DFT results

When Ca2NiSn2 [No. 59] is calculated with r2SCAN, the states at the Fermi level is 0.47 per eV per atom.
When Mg16TaAl12 [No. 217] is calculated with r2SCAN, the states at the Fermi level is 0.47 per eV per atom.